Simulation summary

Crystal & Space group & System & Theory & VBM depth below vacuum [eV] & measured \\
\hline
monoclinic indium oxide In2O3 (100) & C2/m & 17.4 Å film & PBE & 6.30 & In2O3 (Ia-3): ionisation energy = 8.15 eV \\
InTe & - & sheet & HSEsol & 5.83 & - \\
monoclinic TiSiN2O (010) & Cc & 8.7 Å film & TPSS & 5.08 & - \\
tetragonal ordered Mg0.6Zn0.4O (110) & I4/mmm & 6.4 Å film & WC & 4.60 & - \\